Computed values

| Compound | Space group | Functional | Remark | Formation enthalpy [eV/atom] | lab value |
|---|---|---|---|---|---|
| CdHfO3 | C2/m | GGA-PBEsol | - | -2.53 | - |
| NaTi3Se6 | No. 164 | SevenNet-l3i5 (machine-learned potential) | doubtful: it includes the strain energy of another functional's geometry | -1.14 | - |
| Ga2Al2SbPAs2 | No. 39 | PET-OMat-S (machine-learned potential) | - | -0.34 | - |
| WTaGeSi3 | No. 99 | SevenNet-l3i5 (machine-learned potential) | - | -0.28 | - |
| Cd3GaN | Pm-3m | RPBE | - | 0.44 | - |
| Fe2Co3Pt | No. 65 | MACE-MPA-0 (machine-learned potential) | - | -0.02 | - |
| Ga2Al2PSb3 | No. 160 | LAK | doubtful: it includes the strain energy of another functional's geometry | -0.27 | - |
| Ge2ZrTiO6 | No. 25 | SevenNet-l3i5 (machine-learned potential) | - | -2.19 | - |
| NbN | No. 225 | r²SCAN | - | -1.12 | NbN (phase not stated): formation enthalpy = -56.2 kcal/mol (298 K) |
| MoNb2N3 | P-3m1 | GGA-PBEsol | - | -0.89 | - |
| Al4PAs2Sb | No. 8 | r²SCAN | - | -0.53 | - |
| TiGe2TaO6 | No. 225 | GGA-PBEsol | - | -1.99 | - |